We ran HSE06 on monoclinic Pd5Sn (space group C2/m) (+1.5% isotropic strain within the (010) plane) and found that its volume is 15.7 Å³ per atom.
We ran HSEsol on orthorhombic In2GaBAs4 (space group Pmm2) and found that its volume is 22.2 Å³ per atom.
We ran GLLB-SC on rhombohedral Rb3Al2GaBi3H3 (space group R3) (uniaxial ε_[1-100] = +3%, ε⊥ = 0) and found that its calculated smallest direct gap is 0.659 eV.
When trigonal ZrTaSeTe3 (space group P3m1) (-0.5% isotropic strain within the (0001) plane) is calculated with rVV10 (remark: without LO-TO splitting), the top optical phonon is 240 cm⁻¹.
We ran HSE06 on trigonal In3AlAs4 (space group P3m1) (+1.5% (0001) biaxial strain, out-of-plane dimension fixed) and found that its mean distance to the nearest neighbour is 2.595 Å, its shortest distance from As to its first shell of neighbours is 2.479 Å and its longest distance from As to its first shell of neighbours is 2.672 Å.
When monoclinic Rb2LiIrI5Br (space group Cm) is calculated with PBEsol, the highest zone-centre vibration of the computed cell is 283.1 cm⁻¹ and the energy of mixing from Rb2LiIrBr6 and Rb2LiIrI6 in the P-3m1 structure is 1.511 meV/atom.
We ran PBEsol on orthorhombic MgRhZn (space group Imma) and found that its resistivity at 300 K is 9.7 μΩ cm.
When LaPt3Zn2 (space group P6/mmm) is calculated with PBEsol, the resistivity times mean free path, ρλ (in the basal plane) is 21.45 10⁻¹⁶ Ω m², the resistivity times mean free path, ρλ (along c) is 9.048 10⁻¹⁶ Ω m², the Poisson's ratio (Hill average) is 0.290, the longitudinal speed of sound in a polycrystal is 4.437 km/s, the transverse speed of sound in a polycrystal is 2.413 km/s and the elastic Debye temperature is 308.0 K.
When trigonal MgZn3Se2Te2 (space group P3m1) (pressurized to 6 GPa) is calculated with r2SCAN (remark: without LO-TO splitting), the top optical phonon is 351 cm⁻¹.
We ran SevenNet-0 (machine-learned potential) on orthorhombic Mg2Cd2HgSe5 (space group Imm2) and found that its volume is 28.9 Å³ per atom.
We ran BLYP on monoclinic In2Al2N3As (space group Pm) (-1% isotropic strain within the (001) plane) and found that its density of states within about 0.2 eV of the Fermi level is 0.198 states/eV per atom, its energy relative to the unstrained cell is 1.816 meV/atom and its mean in-plane stress, positive in tension is -1.701 GPa.
When tetragonal Mg2CdZnO4 (space group P-4m2) is calculated with r2SCAN+D3(BJ)-ATM, the mean electron mass is 0.29 electron masses.
We ran HSE06 on rhombohedral SrGeF6 (space group R-3) and found that its elastic constant C33 is 26.17 GPa, its elastic constant C44 is 12.69 GPa, its Poisson's ratio (Hill average) is -0.072, its longitudinal speed of sound in a polycrystal is 2.465 km/s, its transverse speed of sound in a polycrystal is 1.801 km/s and its elastic Debye temperature is 220.4 K.
We ran PBEsol on hexagonal NbWGe (space group P-62m) and found that its bulk modulus is 234 GPa.
When rhombohedral GaSi2Ge (space group R3m) is calculated with PBEsol, the lowest optical phonon at the zone centre (negative if imaginary) is 113.0 cm⁻¹, the resistivity from phonons at 300 K (in the basal plane) is 28.81 μΩ cm, the resistivity from phonons at 300 K (along c) is 13.96 μΩ cm, the electron-phonon coupling constant λ is 1.417 and the electrons' mean free path at 300 K is 3.889 nm.
We ran SCAN+rVV10 on triclinic In2Al3GaP6 (space group P1) and found that its volume is 21.8 Å³ per atom.
We ran PBEsol on rhombohedral In2Al5Sb4As3 (space group R3m) and found that its volume is 27.9 Å³ per atom.
We ran HSE06 on tetragonal Nb4N5 (space group I4/m) (remark: without LO-TO splitting) and found that its top optical phonon is 676 cm⁻¹.
When rhombohedral In7As3Sb4 (space group R3m) is calculated with PBEsol, the bulk modulus is 47 GPa.
We ran HSE06 on hexagonal Ba3B2Sn3O12 (space group P-62m) (same cell size and shape as Ba3B2Ti3O12) and found that its calculated smallest direct gap is 5.356 eV.
When rhombohedral SnGe4SiN8 (space group R3m) is calculated with PBEsol, the static permittivity is 16.8.
We ran GFN1-xTB (tight binding) on tetragonal Si3GeSn2 (space group I-4m2) (+2% isotropic strain within the (001) plane) and found that its volume is 26.1 Å³ per atom.
We ran PET-OMat-S (machine-learned potential) on monoclinic Pb3S2Se (space group C2/c) (-1.6% isotropic strain within the (001) plane) (remark: without LO-TO splitting) and found that its top optical phonon is 206 cm⁻¹.
We ran PET-OMat-S (machine-learned potential) on rhombohedral Mg2Zn3SSe4 (space group R3m) (-0.8% isotropic strain within the (10-10) plane) (remark: without LO-TO splitting) and found that its top optical phonon is 328 cm⁻¹.